Calculated properties

| crystal | system | method | remark | result |
|---|---|---|---|---|
| amorphous Al2O3 with 7.2 OH per nm² | H2 adsorbed on a full inhibitor layer of isopropanol (bound by iPrOH + OH* → C3H7O* + H2O; 3.6 per nm²), 1.11 nm² cell | r2SCAN+rVV10 | one patch of a glass that a learned potential made; the slab has a lower form | Δμ per cell on adsorption (positive for positive end outward) 0.01 e Å; zero-point energy correction to the adsorption energy 0.09 eV; entropy change upon adsorption within the harmonic approximation, T = 250 °C, p = 1 bar -97 J/(mol K) |
| bare Ru(0001) | HfCl4 adsorbed, 1.01 nm² cell | r2SCAN+rVV10 | - | Δμ per cell on adsorption (positive for positive end outward) -0.11 e Å; adsorbate-induced work function shift 0.16 eV; zero-point energy correction to the adsorption energy 0.02 eV; entropy change upon adsorption within the harmonic approximation, T = 250 °C, p = 1 bar -177 J/(mol K) |
| hydroxylated m-ZrO₂(1̄11) with 4.5 bridging OH/nm² | Hf(NO3)4 adsorbed, 1.33 nm² cell | r2SCAN+rVV10 | includes a rearrangement of the surface; the adsorbed molecule has a nearly broken bond | Δμ per cell on adsorption (positive for positive end outward) -0.77 e Å; zero-point energy correction to the adsorption energy 0.05 eV; entropy change upon adsorption within the harmonic approximation, T = 250 °C, p = 1 bar -230 J/(mol K) |
| amorphous WO₃ with 4.1 OH/nm² (model of the native oxide on W) | aniline adsorbed, 1.46 nm² cell | r2SCAN+rVV10 | one patch of a glass that a learned potential made | Δμ per cell on adsorption (positive for positive end outward) 0.50 e Å; zero-point energy correction to the adsorption energy 0.04 eV; entropy change upon adsorption within the harmonic approximation, T = 250 °C, p = 1 bar -183 J/(mol K) |
| a-SiO₂ (4.1 OH/nm²) | PCl3 adsorbed, 1.45 nm² cell | r2SCAN+rVV10 | one patch of a glass that a learned potential made; the slab has a lower form | Δμ per cell on adsorption (positive for positive end outward) 0.04 e Å; zero-point energy correction to the adsorption energy 0.01 eV; entropy change upon adsorption within the harmonic approximation, T = 250 °C, p = 1 bar -150 J/(mol K) |
| Si(100)(2×1) saturated with one OH/H pair per dimer (all OH on one side of the row) | butanethiol adsorbed, 1.18 nm² cell | r2SCAN+rVV10 | - | Δμ per cell on adsorption (positive for positive end outward) -0.02 e Å; zero-point energy correction to the adsorption energy 0.05 eV; entropy change upon adsorption within the harmonic approximation, T = 250 °C, p = 1 bar -185 J/(mol K) |
| W (110), bare | H2O adsorbed on a full inhibitor layer of butanethiol (bound by BuSH → C4H9* + S* + ½ H2; 2.7 per nm²), 1.48 nm² cell | r2SCAN+rVV10 | includes a rearrangement of the surface | Δμ per cell on adsorption (positive for positive end outward) -0.06 e Å; adsorbate-induced work function shift 0.05 eV; zero-point energy correction to the adsorption energy 0.13 eV; entropy change upon adsorption within the harmonic approximation, T = 250 °C, p = 1 bar -140 J/(mol K) |
| bare C54 TiSi₂(001) surface | (1,3-cyclohexadiene)(p-cymene)ruthenium adsorbed, 1.57 nm² cell | r2SCAN+rVV10 | the adsorbed molecule has a nearly broken bond; the slab has a lower form | Δμ per cell on adsorption (positive for positive end outward) 0.50 e Å; adsorbate-induced work function shift -0.61 eV; zero-point energy correction to the adsorption energy -0.07 eV; entropy change upon adsorption within the harmonic approximation, T = 250 °C, p = 1 bar -226 J/(mol K) |
| clean (100) surface of TiN | ethanol adsorbed, 1.16 nm² cell | r2SCAN+rVV10 | - | Δμ per cell on adsorption (positive for positive end outward) 0.25 e Å; adsorbate-induced work function shift -0.40 eV; zero-point energy correction to the adsorption energy 0.04 eV; entropy change upon adsorption within the harmonic approximation, T = 250 °C, p = 1 bar -160 J/(mol K) |
| Cu (111), bare | benzoic acid adsorbed, 0.88 nm² cell | r2SCAN+rVV10 | - | Δμ per cell on adsorption (positive for positive end outward) 0.44 e Å; adsorbate-induced work function shift -0.89 eV; zero-point energy correction to the adsorption energy -0.01 eV; entropy change upon adsorption within the harmonic approximation, T = 250 °C, p = 1 bar -171 J/(mol K) |
| amorphous Si₂N₂O functionalized with NH₂ at 1.7/nm², OH at 3.4/nm² and NH at 3.4/nm² | Si3H8 adsorbed, 1.18 nm² cell | r2SCAN+rVV10 | one patch of a glass that a learned potential made; the slab has a lower form | Δμ per cell on adsorption (positive for positive end outward) -0.14 e Å; zero-point energy correction to the adsorption energy 0.05 eV; entropy change upon adsorption within the harmonic approximation, T = 250 °C, p = 1 bar -174 J/(mol K) |
| amorphous Si3N4 with 4.3 NH2 and 4.3 NH per nm², carrying the product of N-H* + MoOF4 → N-MoOF3* + HF | H2 adsorbed, 1.16 nm² cell | r2SCAN+rVV10 | one patch of a glass that a learned potential made; the slab has a lower form | Δμ per cell on adsorption (positive for positive end outward) 0.00 e Å; zero-point energy correction to the adsorption energy 0.06 eV; entropy change upon adsorption within the harmonic approximation, T = 250 °C, p = 1 bar -76 J/(mol K) |
| clean Si₀.₅Ge₀.₅(100)-p(2×2) with buckled dimers | methylsilane adsorbed, 1.22 nm² cell | r2SCAN+rVV10 | one random arrangement of the alloy | Δμ per cell on adsorption (positive for positive end outward) 0.37 e Å; zero-point energy correction to the adsorption energy 0.02 eV; entropy change upon adsorption within the harmonic approximation, T = 250 °C, p = 1 bar -141 J/(mol K) |
| wurtzite CoO(0001) with 5.7 bridging OH per nm² (a model of cobalt's native oxide) | Mo(CO)6 adsorbed, 1.40 nm² cell | r2SCAN+rVV10 | - | Δμ per cell on adsorption (positive for positive end outward) 0.04 e Å; zero-point energy correction to the adsorption energy 0.01 eV; entropy change upon adsorption within the harmonic approximation, T = 250 °C, p = 1 bar -168 J/(mol K) |
| a-HfO₂ (6.7 OH/nm²) | trichloro(cyclopentadienyl)hafnium adsorbed, 1.19 nm² cell | r2SCAN+rVV10 | one patch of a glass that a learned potential made | Δμ per cell on adsorption (positive for positive end outward) -0.19 e Å; zero-point energy correction to the adsorption energy 0.06 eV; entropy change upon adsorption within the harmonic approximation, T = 250 °C, p = 1 bar -217 J/(mol K) |
| a-TiO₂ (4.1 OH/nm²) | tetrakis(dimethylamido)molybdenum adsorbed, 1.46 nm² cell | r2SCAN+rVV10 | an electron probably moves on adsorption; one patch of a glass that a learned potential made | Δμ per cell on adsorption (positive for positive end outward) 1.30 e Å; zero-point energy correction to the adsorption energy 0.20 eV; entropy change upon adsorption within the harmonic approximation, T = 250 °C, p = 1 bar -267 J/(mol K) |
| Ge(100)-(2×1), with one H on each dimer atom | GeCl4 adsorbed, 1.28 nm² cell | r2SCAN+rVV10 | - | Δμ per cell on adsorption (positive for positive end outward) 0.01 e Å; zero-point energy correction to the adsorption energy 0.01 eV; entropy change upon adsorption within the harmonic approximation, T = 250 °C, p = 1 bar -149 J/(mol K) |
| a-Ta₂O₅ (4.7 OH/nm²) | aniline adsorbed, 1.27 nm² cell | r2SCAN+rVV10 | one patch of a glass that a learned potential made; the slab has a lower form | Δμ per cell on adsorption (positive for positive end outward) -0.01 e Å; zero-point energy correction to the adsorption energy 0.09 eV; entropy change upon adsorption within the harmonic approximation, T = 250 °C, p = 1 bar -189 J/(mol K) |
| Cu₂O(100) with bridging OH at an areal density of 5.6/nm², standing in for copper's native oxide | MoO2Br2 adsorbed, 1.43 nm² cell | r2SCAN+rVV10 | an electron probably moves on adsorption | Δμ per cell on adsorption (positive for positive end outward) -0.58 e Å; zero-point energy correction to the adsorption energy 0.01 eV; entropy change upon adsorption within the harmonic approximation, T = 250 °C, p = 1 bar -187 J/(mol K) |
| amorphous MoO3 with 4.1 OH per nm² (a model of molybdenum's native oxide) | (cyclopentadienyl)trimethoxohafnium adsorbed, 1.46 nm² cell | r2SCAN+rVV10 | includes a rearrangement of the surface; one patch of a glass that a learned potential made | Δμ per cell on adsorption (positive for positive end outward) 0.85 e Å; zero-point energy correction to the adsorption energy 0.12 eV; entropy change upon adsorption within the harmonic approximation, T = 250 °C, p = 1 bar -279 J/(mol K) |
| Mo (110), bare | diethyl disulfide adsorbed, 1.12 nm² cell | r2SCAN+rVV10 | - | Δμ per cell on adsorption (positive for positive end outward) 0.34 e Å; adsorbate-induced work function shift -0.58 eV; zero-point energy correction to the adsorption energy -0.05 eV; entropy change upon adsorption within the harmonic approximation, T = 250 °C, p = 1 bar -180 J/(mol K) |
| hydroxylated wurtzite ZnO(0001) (5.6 bridging OH/nm²) | (dimethylamino)trimethylsilane adsorbed, 1.08 nm² cell | r2SCAN+rVV10 | includes a rearrangement of the surface; the polar slab has an unscreened field | Δμ per cell on adsorption (positive for positive end outward) 0.25 e Å; zero-point energy correction to the adsorption energy 0.06 eV; entropy change upon adsorption within the harmonic approximation, T = 250 °C, p = 1 bar -209 J/(mol K) |